Formula & Space group & Case & experimental value & Functional & Remark & Result \\
\hline
TiPd & - & (100)-oriented film, approximately 11 Å thick, with Pt on the outermost Pd sites & - & optB88-vdW & - & DOS within ~0.2 eV of E_F 1.215 states/eV per atom \\
AlBiO4 & Cmmm & - & - & r2SCAN+D3(BJ)-ATM & - & mean atomic volume 11 Å³/atom \\
PdPtGe & P4/nmm & (100) surface, 3.8 Å film & - & MS-B86bl & - & WF 4.7 eV \\
15R-zinc sulfide & - & antimony atom occupying a zinc lattice site (site 2 of 5), doped with 5% antimony & undoped ZnS (phase not stated): band gap 3.6 eV (300 K) & BEEF-vdW & - & computed largest energy gap near the Fermi level 1.386 eV; computed HOMO-LUMO gap 0.000 eV \\
Hf2Fe2IrRhIn2 & P-4m2 & - & - & PET-OMat-S (machine-learned potential) & - & mean atomic volume 16 Å³/atom \\
Cs2TlMnCl6 & - & (110) film, about 8 Å thick (on the ordered crystal's own axes) & - & PBEsol & - & largest atomic spin magnetic moment 3.535 μB \\
LaYBC2 & I4mm & - & - & PBEsol & - & DOS within ~0.2 eV of E_F 0.291 states/eV per atom; stiffness matrix element C11 212.8 GPa; stiffness matrix element C12 83.80 GPa; stiffness matrix element C13 16.77 GPa; stiffness matrix element C33 313.1 GPa; stiffness matrix element C44 -10.74 GPa \\
Ta3MoAsP3 & Amm2 & - & - & r2SCAN & - & DOS within ~0.4 eV of E_F 0.317 states/eV per atom \\
Fe4Pt2Pd2Ni & C2/m & - & - & EAM (force field) & doubtful: it relaxed to a cell whose proportions differ from the given one's by over 8% & bulk modulus B 181 GPa \\
Sr4Mg3Ag & P4/mmm & - & - & PBEsol & - & stiffness matrix element C33 32.57 GPa; stiffness matrix element C44 19.00 GPa; polycrystalline Poisson's ratio ν (Hill average) 0.259; longitudinal sound velocity v_l (polycrystalline) 3.543 km/s; isotropic aggregate V_S 2.021 km/s; Debye characteristic temperature from elastic data 208.0 K \\
AlGaGe2O7 & Cc & - & - & HSE06 & doubtful: it includes the strain energy of another functional's geometry & excess enthalpy over a mechanical mixture of C2/c Al2Ge2O7 and C2/c Ga2Ge2O7 0.922 meV per atom \\
NbW2Mo4 & Fmmm & - & - & PBEsol & - & Debye characteristic temperature from elastic data 412.3 K \\
TbNi2Si2 & I4/mmm & - & - & HSE06 & doubtful: the cells may be in different spin or electronic states, so their differences needn't come from the stated change & DOS within ~0.4 eV of E_F 0.824 states/eV per atom; spin polarisation of the electronic states near the Fermi level -52.92 %; largest atomic spin magnetic moment 6.239 μB \\
PdPt3P2Te6 & C2/m & - & - & HSE12 & doubtful: it includes the strain energy of another functional's geometry & excess enthalpy over a mechanical mixture of P-3m1 Pd2PTe3 and P-3m1 Pt2PTe3 3.137 meV per atom \\
Ta5Sn & Cmmm & - & - & r2SCAN+SOC & - & mean atomic volume 18 Å³/atom \\
Hf2Ni4ZnGa & P-3m1 & - & - & r2SCAN & - & computed energy gap 0.0 eV \\
Cs4Na4Tl4BiSb3 & R3m & - & - & HSE06 & - & ρ_calc 5.123 g/cm3; nearest-neighbor distance averaged over all atoms 3.331 Å; lattice parameter a 10.49 Å; c-axis lattice parameter 20.56 Å; average distance d_avg from Bi to the 6 nearest atoms 3.237 Å; average distance d_avg from Sb to the 6 nearest atoms 3.192 Å \\
RbLiCrO4 & P63 & Zn substituting for Li, 1 in 6 & - & r2SCAN & - & computed largest energy gap near the Fermi level 2.975 eV; computed HOMO-LUMO gap 0.021 eV \\
Ir3CoSi2 & Pmc2_1 & - & - & HSE06 & doubtful: it includes the strain energy of another functional's geometry & heat of formation -0.6 eV/atom \\
La6GeTe3S2 & C2/m & - & - & r2SCAN & - & DOS within ~0.4 eV of E_F 0.456 states/eV per atom \\
MgHf2Pd9 & P4/mmm & neutral Pd-on-Hf antisite, 24-atom cell, from the pure elements & - & HSE06 & doubtful: it includes the strain energy of another functional's geometry & formation energy E_f 4.3 eV \\
Fr3TeSe & P3 & neutral tellurium vacancy defect (site 2 of 2), simulation box of 30 atoms & - & HSE06 & doubtful: a hybrid seldom loses a moment, so this one has probably kept a false state from its start & computed largest energy gap near the Fermi level 1.469 eV; cell spin magnetic moment 0.000 μB; largest atomic spin magnetic moment 0.000 μB \\
Os2O2BrCl3 & C2 & - & - & LDA & - & mean atomic volume 17 Å³/atom \\
IrCo2 & P-6m2 & (11-20) surface plane, film thickness 6.5 Å & - & HSE06 & not the ground state; doubtful & WF 4.4 eV \\